Calculated properties

Q: What does LDA give for WTaZr8 (P-1)?
A: The density of states within about 0.4 eV of the Fermi energy is 1.385 states/eV per atom.

Task: estimate the SCAN result for Ti2CO (P-3m1) (at the lattice parameters of Ti2CN).
Answer: density of states within about 0.4 eV of the Fermi energy 0.468 states/eV per atom

Q: What does r2SCAN+SOC give for Hf6Al3C2N (C2/m)?
A: The density of states within about 0.4 eV of the Fermi energy is 0.281 states/eV per atom and the energy of mixing ΔE_mix (reference states: Hf2AlN and Hf2AlC, both in space group R-3m) is -18.56 meV/atom.

Task: estimate the AM05 result for Al2Pt2AgLa (Cccm) (remark: doubtful).
Answer: density of states within about 0.4 eV of the Fermi energy 0.543 states/eV per atom

Task: estimate the HSE06 result for Sr2MgAlIn2 (Cm).
Answer: density of states within about 0.4 eV of the Fermi energy 0.356 states/eV per atom and energy of mixing ΔE_mix (reference states: Sr2MgIn3 and Sr2MgAl3, both in space group Cm) -3.672 meV/atom

Task: estimate the HSE06 result for W2GeSi3 (P4/mmm).
Answer: density of states within about 0.4 eV of the Fermi energy 0.085 states/eV per atom

Q: What does HISS give for La3Y3InGa2Ge3 (C2) (+3% biaxial strain in the (001) plane)?
A: The density of states within about 0.4 eV of the Fermi energy is 0.561 states/eV per atom, the strain-induced change in total energy is 20.93 meV/atom and the mean biaxial stress (tension positive) is 4.002 GPa.

Task: estimate the SCAN result for Hf5S3Se5Te2 (P3m1).
Answer: density of states within about 0.4 eV of the Fermi energy 0.201 states/eV per atom

Task: estimate the AM05+SOC result for TaTiB4 (Pmmm) (1 + 1 superlattice).
Answer: density of states within about 0.4 eV of the Fermi energy 0.245 states/eV per atom

Q: What does optB88-vdW give for SnIn3Ag4Sb4 (Pm) (remark: doubtful: the k-mesh, or the interpolation on it, may be too coarse)?
A: The density of states within about 0.4 eV of the Fermi energy is 0.402 states/eV per atom.

Task: estimate the HSE06 result for Bi2PbCd (I-42d).
Answer: density of states within about 0.4 eV of the Fermi energy 0.155 states/eV per atom

Task: estimate the LDA result for Ge3La2S6 (R3m).
Answer: density of states within about 0.4 eV of the Fermi energy 0.285 states/eV per atom

Task: estimate the LDA result for In3Nb2HfTi6 (Cmmm) (under biaxial strain of -2.4% in the (001) plane).
Answer: density of states within about 0.4 eV of the Fermi energy 1.173 states/eV per atom

Q: What does r2SCAN give for Ta4Te5Se3 (Cm)?
A: The density of states within about 0.4 eV of the Fermi energy is 0.510 states/eV per atom.

Q: What does PBEsol give for Ge5Sn3C6 (Cm)?
A: The density of states within about 0.4 eV of the Fermi energy is 0.214 states/eV per atom.

Task: estimate the OFR2 result for Lu3ScB8 (P6/mmm) (+2% biaxial strain in the (11-20) plane, other dimensions held).
Answer: density of states within about 0.4 eV of the Fermi energy 0.288 states/eV per atom, strain-induced change in total energy 12.11 meV/atom and mean biaxial stress (tension positive) 8.753 GPa

Task: estimate the r2SCAN result for Bi6Zr2HfCa3 (C2/m).
Answer: density of states within about 0.4 eV of the Fermi energy 0.256 states/eV per atom, highest Γ-point phonon frequency of the simulation cell 179.8 1/cm and energy of mixing ΔE_mix (reference states: CaZrBi2 and CaHfBi2, both in space group R-3m) -0.015 meV/atom

Q: What does PBEsol give for RuMgO4 (Pnc2) (+1.6% equibiaxial strain in (001), other strain components zero)?
A: The density of states within about 0.4 eV of the Fermi energy is 0.639 states/eV per atom, the strain-induced change in total energy is 5.468 meV/atom and the mean biaxial stress (tension positive) is 5.000 GPa.

Q: What does HSE06 give for ZnNiPtHf (Imm2)?
A: The density of states within about 0.4 eV of the Fermi energy is 0.453 states/eV per atom.

Q: What does r2SCAN+SOC give for Mg6Cu2AuBi3 (Immm) (remark: doubtful)?
A: The density of states within about 0.4 eV of the Fermi energy is 0.362 states/eV per atom.

Q: What does r2SCAN give for LaC2 (Fmmm)?
A: The density of states within about 0.4 eV of the Fermi energy is 0.333 states/eV per atom and the highest Γ-point phonon frequency of the simulation cell is 1688 1/cm.

Task: estimate the rVV10 result for AgSe (C2/m).
Answer: density of states within about 0.4 eV of the Fermi energy 0.436 states/eV per atom and highest Γ-point phonon frequency of the simulation cell 191.7 1/cm

Q: What does HSE06 give for CoW (Pmma)?
A: The density of states within about 0.4 eV of the Fermi energy is 0.615 states/eV per atom and the highest Γ-point phonon frequency of the simulation cell is 261.0 1/cm.

Task: estimate the HSE06 result for Co4Al3Si4 (I-43m).
Answer: density of states within about 0.4 eV of the Fermi energy 0.222 states/eV per atom